Calculated properties

CBr2OS [P21/c]
functional: rVV10
hole conductivity effective mass (directional harmonic mean): 2.636 m_e
polycrystalline shear modulus in the Voigt-Reuss-Hill approximation: 6.02 GPa
E_VRH: 15.49 GPa
Poisson's ratio ν_H in the Hill approximation: 0.287

CoPtF6 [#163]
functional: DFT-PBEsol
remark: doubtful: the gap is so narrow that the bands may be inverted
hole conductivity effective mass (directional harmonic mean): 2.929 m_e

Mg2Zn2TeS3 [Cm]
functional: rMS-RPBEl
remark: doubtful
hole conductivity effective mass (directional harmonic mean): 0.441 m_e

M'-lutetium orthotantalate [#13], +1.5% biaxial strain in the (010) plane, other dimensions held
functional: SCAN
hole conductivity effective mass (directional harmonic mean): 1.395 m_e